Computed values

crystal  symmetry  case  method  result
VWS2Te2  P-6m2  -  r²SCAN+rVV10  average DOS within approximately ±0.2 eV of the Fermi level 0.476 states/eV per atom; spin polarization P close to the Fermi level 24.79 %; maximum site-projected spin moment 1.222 μ_B
CaYSe2  P4/mmm  -  optB88-vdW  average DOS within approximately ±0.2 eV of the Fermi level 0.314 states/eV per atom; mean magnitude of the group velocity on the Fermi surface 7.537 10⁵ m/s
yttrium titanium nitride Y3TiN4  Cmmm  -  r²SCAN-L  average DOS within approximately ±0.2 eV of the Fermi level 0.214 states/eV per atom
Ta-W-Co compound Ta3W2Co  P4/mmm  -  r²SCAN+rVV10  average DOS within approximately ±0.2 eV of the Fermi level 0.749 states/eV per atom
Ir-Cu-Al compound Ir5CuAl4  P4/mmm  -  N12  average DOS within approximately ±0.2 eV of the Fermi level 0.246 states/eV per atom
hafnium carbide Hf5C  R-3m  -  HISS  average DOS within approximately ±0.2 eV of the Fermi level 0.713 states/eV per atom
Ba-Sr-Cd compound Ba2SrCd2  P-3m1  same cell size and shape as Ba2SrIn2  DFT-LDA  average DOS within approximately ±0.2 eV of the Fermi level 0.947 states/eV per atom
RbF2  I4/mmm  on the lattice of CsF2  r²SCAN+SOC  average DOS within approximately ±0.2 eV of the Fermi level 1.321 states/eV per atom; mean magnitude of the group velocity on the Fermi surface 1.385 10⁵ m/s
YNi2SiP  I4mm  -  DFT-LDA  average DOS within approximately ±0.2 eV of the Fermi level 0.427 states/eV per atom
ordered NbAs0.5P0.5  R3m  same cell size and shape as Hf2AsP  DFT-LDA  average DOS within approximately ±0.2 eV of the Fermi level 0.881 states/eV per atom; mean magnitude of the group velocity on the Fermi surface 4.050 10⁵ m/s
Cu2HgSnSe2Te2  Fmm2  -  DFT (PBEsol)  average DOS within approximately ±0.2 eV of the Fermi level 0.107 states/eV per atom; modulus of rigidity (Hill average) 19.64 GPa; E_VRH 52.78 GPa; Poisson's ratio (Hill) 0.344; polycrystalline longitudinal elastic wave velocity v_l 3.517 km/s; transverse elastic wave velocity in the polycrystal 1.716 km/s
LaPtCu4  P-6m2  on the lattice of SrPtCu4  r2SCAN meta-GGA  average DOS within approximately ±0.2 eV of the Fermi level 0.472 states/eV per atom; direction-averaged Drude plasma frequency 4.344 eV; ab-plane unscreened plasma frequency 3.590 eV; c-axis Drude plasma frequency 5.552 eV; ⟨ρλ⟩ (orientational average) 14.42 10⁻¹⁶ Ω m²; ab-plane ρ × λ 18.72 10⁻¹⁶ Ω m²
cobalt hafnium silicide Co2HfSi2  I4/mmm  -  HISS+SOC  average DOS within approximately ±0.2 eV of the Fermi level 0.261 states/eV per atom
NbPt2S3Se3  P3m1  -  r²SCAN+D3(BJ)  average DOS within approximately ±0.2 eV of the Fermi level 0.267 states/eV per atom
NiSi2P3  Imm2  -  AM05  average DOS within approximately ±0.2 eV of the Fermi level 0.242 states/eV per atom
hafnium germanide Hf2Ge  I4/mcm  -1% uniaxial deformation along [110]  OFR2  average DOS within approximately ±0.2 eV of the Fermi level 0.372 states/eV per atom; E_strain 1.568 meV per atom; uniaxial stress σ (positive in tension) -2.291 GPa